Simulation summary

compound, method, band offset VBM(HfO2) − VBM(TiO2) [eV], band offset CBM(HfO2) − CBM(TiO2) [eV]
P42/nmc HfO2(100) on I41/amd TiO2(112), r2SCAN+rVV10 with HSE06 band edges, 0.569, 3.28